Calculations on Zr₆BiSb (space group P6̄m2, hexagonal) with RPBE yield a formation energy of -0.25 eV per atom.